{"compound": "orthorhombic PtSnSe (platinum tin selenide)", "space_group": "Pca2₁, no. 29", "method": "r2SCAN", "centroid of the Pt-projected phonon DOS [cm⁻¹]": 126, "centroid of the Sn-projected phonon DOS [cm⁻¹]": 150, "centroid of the Se-projected phonon DOS [cm⁻¹]": 175}